DFT results

## rhombohedral CuAu₇ (R3m, #160)
r2SCAN results
mass density: 17.54 g/cm3
decomposition energy (negative if stable): 56 meV atom⁻¹
electronic DOS g(EF): 0.34 per eV per atom

## orthorhombic WCoB (Pnma, #62), ion: Co, by: vacancy, directions: 1
a learned potential (on structures that it relaxed and DFT didn't) results
Em for Co vacancy migration (ML potential): 1.94 eV

## monoclinic Rb₂Be₃(CN₂)₄ (C2, #5)
DD-RSH-CAM with spin-orbit coupling results
calculated DD-RSH-CAM minimum direct gap minus fundamental gap: 0.32 eV

## BiCu2F7 (C2/c)
r2SCAN results
mass density: 5.06 g/cm3
atomisation energy per atom: 3.69 eV/atom

## GdCrAlB6 (Imm2)
PBE results
calculated VBM–CBM gap: 0.00 eV

## monoclinic K₂U₂O₇ (P2₁/m, #11)
r2SCAN+rVV10 results
heat of formation: -3.09 eV/atom
lab value: K2U2O7 (R-3m): formation enthalpy = -3250.5 kJ/mol (298.15 K, solution calorimetry)

## monoclinic Li₄₇N₁₁Te₇ (Cm, #8)
HSE06 results
calculated lowest direct bandgap: 3.15 eV

## rhombohedral Ga₇Sb₅Te₃ (R3m, #160)
HSE06 results
calculated VBM–CBM gap: 0.87 eV